Calculated properties

V3W (Cmcm)
functional: DFT (r2SCAN)
lattice constant a: 6.052 Å
b-axis lattice constant: 8.545 Å
unit-cell parameter c: 4.295 Å
density: 10.07 g/cm^3
avg. NN distance rNN: 2.589 Å